Calculated properties

1. monoclinic Cu2 Ge1 S2 Se2 Zn1 [C2, no. 5]: r2SCAN ρ 5.04 g/cm³, formation energy with respect to competing phases 10 meV per atom, cohesive energy E$_{c}$ 3.50 eV per atom
2. pyrochlore Pr$_{2}$Zr$_{2}$O$_{7}$: r2SCAN ρ 6.14 g/cm³, formation energy with respect to competing phases -40 meV per atom [lab value: density = 6270 kg/m³, or 6.27 g/cm³]
3. tetragonal Ba4 Ga4 Se12 Sn1 [P$\bar{4}$2$_{1}$c, no. 114]: r²SCAN+rVV10 ρ 5.20 g/cm³, formation energy with respect to competing phases -6 meV per atom, cohesive energy E$_{c}$ 4.11 eV per atom [lab value: density = 5.221 g/cm³ (tetragonal, calculated from X-ray cell)]
4. rhombohedral Cd1 O2 Sr1 [R$\bar{3}$m, no. 166]: r²SCAN+rVV10 ρ 6.57 g/cm³, formation energy with respect to competing phases 21 meV per atom, cohesive energy E$_{c}$ 4.41 eV per atom
5. orthorhombic Si1 W1 Zr1 [Pnma, no. 62]: PBEsol ρ 10.15 g/cm³, formation energy with respect to competing phases -17 meV per atom, DOS(E$_{F}$) 0.40 per eV per atom
6. triclinic Ba7 O36 Rh1 Ti20 [P1, no. 1]: r²SCAN+U ρ 5.42 g/cm³, formation energy with respect to competing phases 136 meV per atom
7. trigonal Cl3 La4 S2 [P$\bar{3}$m1, no. 164]: r²SCAN+rVV10 ρ 5.03 g/cm³, cohesive energy E$_{c}$ 5.38 eV per atom, DOS(E$_{F}$) 0.464 per eV per atom
8. orthorhombic ordered Sr$_{0.75}$Ca$_{0.25}$O [Cmmm, no. 65]: r2SCAN ρ 4.66 g/cm³, formation energy with respect to competing phases 27 meV per atom, cohesive energy E$_{c}$ 5.36 eV per atom
9. monoclinic ordered Ba$_{1.75}$Sr$_{0.25}$La$_{4}$CuPtO$_{10}$ [C2/m, no. 12]: r²SCAN+U ρ 7.38 g/cm³, formation energy with respect to competing phases 9 meV per atom
10. orthorhombic Fe1 Mo1 Si1 [Pnma, no. 62]: r2SCAN ρ 7.63 g/cm³, formation energy with respect to competing phases 31 meV per atom, cohesive energy E$_{c}$ 5.29 eV per atom, DOS(E$_{F}$) 0.52 per eV per atom
11. monoclinic Mg3 N4 Np1 [P2/c, no. 13]: r2SCAN ρ 6.66 g/cm³, formation energy with respect to competing phases 55 meV per atom, cohesive energy E$_{c}$ 4.77 eV per atom
12. α-CsSO$_{2}$F: r²SCAN+rVV10 ρ 3.56 g/cm³, formation energy with respect to competing phases 50 meV per atom, cohesive energy E$_{c}$ 4.03 eV per atom
13. rhombohedral In1 Se8 Sn6 [R$\bar{3}$, no. 148]: r²SCAN+rVV10 ρ 5.57 g/cm³, formation energy with respect to competing phases 122 meV per atom, cohesive energy E$_{c}$ 3.39 eV per atom, DOS(E$_{F}$) 0.38 per eV per atom
14. zircon-type LuVO$_{4}$: r2SCAN ρ 6.26 g/cm³, formation energy with respect to competing phases -207 meV per atom, cohesive energy E$_{c}$ 6.61 eV per atom [lab value: density = 6.266 g/cm³ (zircon-type, single crystal, 296 K, X-ray density, single-crystal X-ray diffraction)]
15. tetragonal Cu1 Ge1 In1 S4 [I$\bar{4}$, no. 82]: r2SCAN ρ 4.04 g/cm³, formation energy with respect to competing phases -4 meV per atom, cohesive energy E$_{c}$ 3.67 eV per atom [lab value: Cu1 Ge1 In1 S4 (tetragonal): density = 4.0777 g/cm³ (calculated from lattice parameters, X-ray)]
16. Bi3SbTe2 [C2/c]: r²SCAN+rVV10 ρ 8.52 g/cm³, formation energy with respect to competing phases 105 meV per atom, cohesive energy E$_{c}$ 2.63 eV per atom, DOS(E$_{F}$) 0.64 per eV per atom
17. ScNi3Si2 [Pmmn]: r2SCAN ρ 5.90 g/cm³, formation energy with respect to competing phases 19 meV per atom, cohesive energy E$_{c}$ 5.29 eV per atom, DOS(E$_{F}$) 0.59 per eV per atom
18. hexagonal C1 Si3 Ti5 [P6$_{3}$/mcm, no. 193]: r2SCAN ρ 4.50 g/cm³, formation energy with respect to competing phases -9 meV per atom, cohesive energy E$_{c}$ 5.88 eV per atom, DOS(E$_{F}$) 0.57 per eV per atom
19. cubic Be15 Hf6 Ni8 [Fm$\bar{3}$m, no. 225]: r2SCAN ρ 8.54 g/cm³, formation energy with respect to competing phases -11 meV per atom, cohesive energy E$_{c}$ 4.99 eV per atom, DOS(E$_{F}$) 0.54 per eV per atom
20. Ag2HgI2 [C2/m]: optB86b-vdW ρ 6.92 g/cm³
21. orthorhombic La1 Pt5 Sn3 [Cmcm, no. 63]: r2SCAN ρ 12.88 g/cm³, formation energy with respect to competing phases 142 meV per atom, cohesive energy E$_{c}$ 5.35 eV per atom, DOS(E$_{F}$) 0.36 per eV per atom
22. Nb3GaSi [Cmmm]: r2SCAN ρ 7.67 g/cm³, formation energy with respect to competing phases 2 meV per atom, cohesive energy E$_{c}$ 5.97 eV per atom, DOS(E$_{F}$) 0.35 per eV per atom
23. Pd5BiSe [P4/mmm]: r2SCAN ρ 11.13 g/cm³, formation energy with respect to competing phases 46 meV per atom, cohesive energy E$_{c}$ 3.82 eV per atom, DOS(E$_{F}$) 0.58 per eV per atom
24. orthorhombic As3 Co2 Pd4 [Amm2, no. 38]: r2SCAN ρ 10.06 g/cm³, formation energy with respect to competing phases 49 meV per atom, cohesive energy E$_{c}$ 4.09 eV per atom, DOS(E$_{F}$) 0.32 per eV per atom
25. rhombohedral P2 Sn2 Sr1 [R$\bar{3}$m, no. 166]: r²SCAN+rVV10 ρ 4.99 g/cm³, formation energy with respect to competing phases -25 meV per atom, cohesive energy E$_{c}$ 3.82 eV per atom, DOS(E$_{F}$) 0.03 per eV per atom
26. Nb2CBi2 [R-3m]: r²SCAN+D4 ρ 9.73 g/cm³, DOS(E$_{F}$) 0.46 per eV per atom
27. orthorhombic N4 W1 Zn3 [Pmn2$_{1}$, no. 31]: r2SCAN ρ 7.43 g/cm³, formation energy with respect to competing phases -188 meV per atom, cohesive energy E$_{c}$ 4.36 eV per atom
28. orthorhombic Cu3 Li2 Pd3 [Pmmm, no. 47]: r2SCAN ρ 8.56 g/cm³, formation energy with respect to competing phases 8 meV per atom, cohesive energy E$_{c}$ 3.64 eV per atom, DOS(E$_{F}$) 0.23 per eV per atom
29. orthorhombic Al1 Cs1 O4 Si1 [Pnma, no. 62]: r2SCAN ρ 3.65 g/cm³, formation energy with respect to competing phases -51 meV per atom, cohesive energy E$_{c}$ 5.93 eV per atom
30. Y5Re2O12 [C2/m]: r2SCAN ρ 6.74 g/cm³, formation energy with respect to competing phases -15 meV per atom, cohesive energy E$_{c}$ 6.86 eV per atom
31. monoclinic Ba16 Mo1 O48 Ti12 Zr3 [Cm, no. 8]: r2SCAN ρ 6.07 g/cm³, formation energy with respect to competing phases 4 meV per atom, cohesive energy E$_{c}$ 6.49 eV per atom
32. stannite Cu2HgSnSe4 [I-42m]: r²SCAN+rVV10 ρ 6.52 g/cm³, formation energy with respect to competing phases 6 meV per atom, cohesive energy E$_{c}$ 3.21 eV per atom, DOS(E$_{F}$) 0.01 per eV per atom [lab value: density = 6.47 g/cm³ (tetragonal, experimental density)]